Simulation summary

Compound	System	Functional	S at carrier concentration 1e+18 cm⁻³ and T = 900 K [μV/K]	S at carrier concentration 1e+19 cm⁻³ and T = 900 K [μV/K]	S at carrier concentration 1e+20 cm⁻³ and T = 900 K [μV/K]	S at carrier concentration 1e+21 cm⁻³ and T = 900 K [μV/K]
tetragonal perovskite ZrSrO₃	mobile holes (h⁺)	r²SCAN + SOC	898	699	501	305